Calculated properties

DFT (LDA) gives β-Zr2N2S (uniaxial ε_[1-100] = +3%, ε⊥ = 0) a min. optical phonon freq. at Γ (imag. as negative) of 68.00 cm^-1, an average ε∞ of 9.750 and a long-wavelength index of refraction (isotropic average) of 3.123.
DFT (LDA) gives Zn2SSe (space group P3m1, trigonal) a min. optical phonon freq. at Γ (imag. as negative) of 54.47 cm^-1.
SevenNet-l3i5 (machine-learned potential) gives HfCrN2 (space group P-6m2, hexagonal) (cell parameters taken from HfTiN2) a min. optical phonon freq. at Γ (imag. as negative) of -129.3 cm^-1.
DFT (r2SCAN) gives zircon-type ScPO4 (space group I4_1/amd, tetragonal) a min. optical phonon freq. at Γ (imag. as negative) of 123.8 cm^-1.